## (101) surface of α-cristobalite SiO2 with 4.9 Q³ silanols/nm², band of the C-H stretch of CH bonded to two C and Ir (mixed with the antisymmetric C-H stretch of CH2 bonded to two C; 5 modes per cell) at the reacting site after the step O-H* + Ir(EtCp)(cod) → O-Ir(cod)* + EtCpH (cod = 1,5-cyclooctadiene), 1.6 nm² per periodic cell
PBEsol results
remark: not checked against measurements; another conformer than in r2SCAN+rVV10; the product may have lower forms; rough, from few k-points
sum of the two in-plane components of the infrared intensity per cell: 53 km/mol